{"compound": "Hf2CrIn", "space_group": "P4/mmm", "method": "TASK", "electronic DOS in a window of about ±0.4 eV centered on the Fermi energy [states/eV per atom]": 0.566}